Simulation summary

* CsFeSnS4 (Cm): r²SCAN+rVV10 density 3.46 g/cm³, energy above competing phases 131 meV/atom, cohesive energy 3.79 eV/atom